First-principles data

## the reaction MoF5(g) + 5/2 HCHO(g) → Mo(s) + 5/2 CO(g) + 5 HF(g)
r2SCAN+rVV10//rev-vdW-DF2 results
remark: this method missed its lab check, putting depositions too far uphill
electronic reaction energy: 2.00 eV
reaction free energy with each gas at 1 bar (200 °C): -0.55 eV
reaction free energy with each gas at 1 bar (300 °C): -1.05 eV
reaction free energy with each gas at 1 bar (400 °C): -1.56 eV